HfV2MoO10 [Pmn2_1, No. 31], Sn substituting for vanadium (Sn_V) (site 2 of 2), 1 of 4 replaced; DFT (PBEsol); net spin magnetisation per cell 1 μ_B; maximum site-projected spin moment 0.240 μ_B
LaMnO3 [Pnma], Ni substituting for Mn, 1 in 8; r2SCAN+rVV10; net spin magnetisation per cell 29 μ_B; maximum site-projected spin moment 3.696 μ_B
Li2MnI5 [Cm, No. 8], neutral missing Li atom (V_Li), 32 atoms/cell; DFT (r2SCAN) (remark: doubtful: the moment doesn't fit the electron count, so bands are partly filled on this k-mesh); net spin magnetisation per cell 15.25 μ_B; maximum site-projected spin moment 4.083 μ_B
3R-YCuO2, Ca substituting for Y (Ca_Y), 1 of 7 replaced; DFT (r2SCAN); net spin magnetisation per cell 1 μ_B; maximum site-projected spin moment 0.131 μ_B